DFT results

evGW0@r2SCAN gives PbSb2O6-type CaSb₂O₆ in P3̄1m a calculated E_gap of 5.70 eV. In the lab, CaSb2O6 (P-31m) shows a band gap of 3.6 eV (layered structure).

GAM predicts that PdAu₃Ag₅Sn₃ in P3m1 has a DOS within ~0.4 eV of EF of 0.335 states/eV per atom.